Computed values

Compound & Symmetry & Case & Theory & Remark & Result & measured \\
\hline
Au2In4AgSn3 & Amm2 & - & PBE & doubtful: it includes the strain energy of another functional's geometry & ΔH_mix relative to AuIn2Sn2 (Fmm2) and AuIn2Ag2 (Fmm2) 24.29 meV/atom & - \\
CuPt-ordered InAs0.5Sb0.5 & - & selenium-on-antimony substitution, substituted fraction x = 1/7 & r2SCAN & - & a 4.480 Å; cell parameter along the c axis 21.94 Å; doped-site bond distance d_avg, averaged over the 4 nearest neighbours 2.773 Å; change in average atomic volume -0.219 % & - \\
Hf2Ti2NbN5 & Imm2 & - & PBE & doubtful: it includes the strain energy of another functional's geometry & ΔHf -1.66 eV per atom & - \\
MgIn3 & I4/mmm, no. 139 & - & r2SCAN & - & volume 24.3 Å3/atom & - \\
Fe3Co5 & Amm2, no. 38 & - & LAK & - & density of states N(E) averaged over approximately EF ± 0.4 eV 0.788 states/eV per atom; near-EF spin polarization -73.00 %; maximum local spin moment 2.871 Bohr magnetons & - \\
CdHgZnTe3 & P3m1, no. 156 & gallium-on-cadmium substitution, substituted fraction x = 1/4 & optB88-vdW & doubtful: the moment doesn't fit the electron count, so bands are partly filled on this k-mesh & net μ_spin per cell 0.611 Bohr magnetons; maximum local spin moment 0.121 Bohr magnetons & - \\
W2MoTaN4(11-20) surface & P3m1, no. 156 & t_film = 5.8 Å & PBE & - & density of states N(E) averaged over approximately EF ± 0.2 eV 0.550 states/eV per atom & - \\
4H-Ge(0001) surface & - & slab thickness 13.1 Å, H-passivated & PBEsol+D3(BJ)+SOC & - & conduction band minimum below the vacuum level 4.14 eV & - \\
C15 HfZn2 & Fd-3m & Ta substituting for Hf, 25% Ta & SCAN & doubtful & density of states N(E) averaged over approximately EF ± 0.4 eV 0.791 states/eV per atom & - \\
MnFe2 & P-3m1 & (10-10) surface, 10.2 Å film & PBEsol & - & theoretical energy band gap 0.00 eV & - \\
CaCdGeP2 & P63mc, no. 186 & silver-on-cadmium substitution, substituted fraction x = 1/6 & PBEsol & - & ΔE_sub 0.62 eV & - \\
ordered Sn0.5Ge0.5O2(010) surface & P21/c, no. 14 & t_film = 9.3 Å & PBE & - & ionization energy 7.96 eV & - \\
Mg3ICl5 & P31m & sheet, 1 layer & PET-OMAD-S+D3(BJ) (machine-learned potential) & - & ΔHf -1.83 eV per atom & - \\
Pd(110) surface & - & t_film = 11.0 Å & MEAM (force field) & - & surface energy 1.73 J/m2 & Pd (fcc, Fm-3m): mean surface energy 2.1 J/m² \\
MoSe2 & - & vanadium-on-molybdenum substitution in a sheet, dopant: V, 14.3% & LDA & doubtful: the moment doesn't fit the electron count, so bands are partly filled on this k-mesh & net μ_spin per cell 0.556 Bohr magnetons; maximum local spin moment 0.277 Bohr magnetons & - \\
TaWMo(010) surface & Fmm2, no. 42 & t_film = 6.8 Å & PBEsol & - & surface energy 3.22 J/m2 & - \\
Pd2Ni3 & Immm & (001) surface, 13.5 Å film & PBEsol & - & vacuum work function 4.59 eV & - \\
Pb3C2Ge & P3m1 & (11-20) surface, 5.9 Å film & PBEsol & - & nearest-neighbor distance averaged over all atoms 2.178 Å; film thickness measured between the outermost atomic centers 5.318 Å; minimum nearest-neighbour distance 1.291 Å & - \\
NiCo2S4 & I41/amd, no. 141 & neutral antisite sulfur on the cobalt sublattice, 28-atom supercell, elemental reference states & revTPSS & doubtful: it includes the strain energy of another functional's geometry & formation enthalpy 2.82 eV & - \\
hexagonal La2O3 & P-3m1, no. 164 & fluorine-on-oxygen substitution (6-fold site), 1-in-18 doping, with +1% equibiaxial strain parallel to (0001) & PBE & - & a 3.977 Å; cell parameter along the c axis 6.115 Å; doped-site bond distance d_avg, averaged over the 6 nearest neighbours 2.851 Å; change in average atomic volume 0.117 % & - \\
InGaS3 & Cm, no. 8 & cadmium-on-indium substitution (6-fold site), dopant: Cd, 25% & PBE & - & a 17.23 Å; lattice constant b 3.763 Å; cell parameter along the c axis 7.233 Å; doped-site bond distance d_avg, averaged over the 6 nearest neighbours 2.695 Å; change in average atomic volume 4.363 % & - \\
WSSe & P-3m1, no. 164 & 2D sheet, 4-layer stack & HSE06@PBE & - & ionization energy 4.62 eV & - \\
Li2TiMoO6 & R3, no. 146 & zinc-on-lithium substitution (6-fold site), dopant: Zn, 12.5% & PW91 & doubtful & net μ_spin per cell 1 Bohr magnetons; maximum local spin moment 0.171 Bohr magnetons & - \\
ZrTa4C5 & C2/m & Mo substituting for Ta (site 2 of 2), 1 in 12 & PBE & - & density of states N(E) averaged over approximately EF ± 0.4 eV 0.284 states/eV per atom & - \\